First-principles data

Ca₃Mg (Pm3̄m) by LDA -> cell volume per atom 34.7 Å³/atom
Ca₂ZnTe₃ (P3̄m1) by LDA -> calculated min. direct gap 1.280 eV
Heusler MnCo2Si (Fm-3m) by HSE06 -> minimum optical phonon frequency ω_min at the Γ point (imaginary modes negative) 277.8 cm⁻¹
Al6As5Sb (P-4m2) by PET-OMat-S (machine-learned potential) -> cell volume per atom 24.6 Å³/atom
SnGe₃Si₆ (Imm2), +1.5% equibiaxial strain in (100) by r2SCAN (remark: without LO-TO splitting) -> highest Γ-point phonon frequency 471 cm⁻¹
Pb₂Ga₂O₅ (Ima2) by MACE-MPA-0+D3(BJ) (machine-learned potential) -> Debye temperature from elastic constants 298.6 K
Ga5P2As2Sb (I-4m2) by LDA -> electron effective mass 0.05 m_e
SrMgZnAl (F4̄3m), pressurized to 1.5 GPa by HSE06 -> DOS near EF (about ±0.2 eV) 0.280 states/eV per atom, avg. Fermi velocity vF 10.19 10⁵ m/s